crystal; space group; method; result; expt.
Hg3GeSe2F6; P-3m1; r2SCAN+rVV10 shifted to the HSE06 gap; "refractive index at 589 nm (across c) 2.26; refractive index at 589 nm (along c) 2.08"; -
Sr2HfO4; Pbam; r2SCAN shifted to the HSE06 gap; "refractive index at 589 nm (along a) 1.91; refractive index at 589 nm (along b) 1.91; refractive index at 589 nm (along c) 1.96"; -
Cs3PO3S; P21/m; r2SCAN shifted to the HSE06 gap; "refractive index at 589 nm (along b) 1.76; refractive index at 589 nm (at 46° from c) 1.76; refractive index at 589 nm (at 38° from a) 1.82"; -
MgMnBr6; P-31m; r2SCAN+U+rVV10 shifted to the HSE06 gap; "refractive index at 589 nm (across c) 1.58; refractive index at 589 nm (along c) 2.29"; -
KMnRhCl6; P312; r2SCAN+U+rVV10 shifted to the HSE06 gap; "refractive index at 589 nm (across c) 1.92; refractive index at 589 nm (along c) 1.86"; -
MgNbMoO6; P42nm; r2SCAN+U shifted to the HSE06 gap; "refractive index at 589 nm (across c) 2.69; refractive index at 589 nm (along c) 2.59"; -
Ba3TiSn2O9; P-3m1; r2SCAN shifted to the HSE06 gap; "refractive index at 589 nm (across c) 2.13; refractive index at 589 nm (along c) 2.12"; -
K4BaV6O18; R3c; r2SCAN shifted to the HSE06 gap; "refractive index at 589 nm (across c) 1.90; refractive index at 589 nm (along c) 1.88"; -
Pb2Cu3O2(NO3)2(SeO3)2; Cmc21; r2SCAN+rVV10 shifted to the HSE06 gap; "refractive index at 589 nm (along a) 1.98; refractive index at 589 nm (along b) 1.97; refractive index at 589 nm (along c) 1.91"; -
Ag2S; P4/nmm; r2SCAN+rVV10 shifted to the HSE06 gap; "refractive index at 589 nm (across c) 3.74; refractive index at 589 nm (along c) 2.92"; Ag2S (P21/c): refractive index = 3.55 (at 589 nm, only one index listed), refractive index = 3.55 (at 589 nm)
K2ZnSnF6; R-3; r2SCAN shifted to the HSE06 gap; "refractive index at 589 nm (across c) 1.66; refractive index at 589 nm (along c) 1.67"; -
Na2Se3; Pnma; r2SCAN shifted to the HSE06 gap; "refractive index at 589 nm (along a) 3.67; refractive index at 589 nm (along b) 1.94; refractive index at 589 nm (along c) 3.07"; -
PbCuScSe3; Cmcm; r2SCAN shifted to the HSE06 gap; "refractive index at 589 nm (along a) 3.93; refractive index at 589 nm (along b) 3.76; refractive index at 589 nm (along c) 3.99"; -
RbLi2PuBr6; R3; r2SCAN+rVV10 shifted to the HSE06 gap; "refractive index at 589 nm (across c) 1.77; refractive index at 589 nm (along c) 1.76"; -
CaCoN3; C2/m; r2SCAN shifted to the HSE06 gap; "refractive index at 589 nm (nearly perpendicular to the ac plane) 2.02; refractive index at 589 nm (at 10° from a) 2.49; refractive index at 589 nm (nearly perpendicular to the ab plane) 4.18"; -
Ba3Sr3As4P2; P-62m; r2SCAN+rVV10 shifted to the HSE06 gap; "refractive index at 589 nm (across c) 2.91; refractive index at 589 nm (along c) 4.00"; -
Na6AuF12; P-1; r2SCAN shifted to the HSE06 gap; "refractive index at 589 nm (at 36° from a) 1.57; refractive index at 589 nm (at 43° from c) 1.71; refractive index at 589 nm (at 48° from b) 2.29"; -
La3AgGeSe7; P63; r2SCAN+rVV10 shifted to the HSE06 gap; "refractive index at 589 nm (across c) 3.05; refractive index at 589 nm (along c) 3.01"; -
C9H10N4O3; P-1; r2SCAN+rVV10 shifted to the HSE06 gap; "refractive index at 589 nm (at 12° from b) 1.69; refractive index at 589 nm (at 8° from c) 1.76; refractive index at 589 nm (at 37° from a) 2.10"; -
KCaHoBr6; P-31c; r2SCAN+rVV10 shifted to the HSE06 gap; "refractive index at 589 nm (across c) 1.78; refractive index at 589 nm (along c) 1.76"; -
VPO4·H2O; C2/c; r2SCAN+U shifted to the HSE06 gap; "refractive index at 589 nm (at 52° from c) 1.66; refractive index at 589 nm (along b) 1.76; refractive index at 589 nm (at 27° from a) 1.87"; -
PaSbH2; R-3m; r2SCAN shifted to the HSE06 gap; "refractive index at 589 nm (across c) 3.50; refractive index at 589 nm (along c) 3.92"; -
NaCrGe2O6 pyroxene; -; r2SCAN+U shifted to the HSE06 gap; "refractive index at 589 nm (at 8° from c) 1.82; refractive index at 589 nm (along b) 1.84; refractive index at 589 nm (nearly perpendicular to the bc plane) 1.86"; -
AgMnBrCl6; C2; r2SCAN+U+rVV10 shifted to the HSE06 gap; "refractive index at 589 nm (at 39° from a) 2.18; refractive index at 589 nm (at 38° from c) 2.39; refractive index at 589 nm (along b) 2.53"; -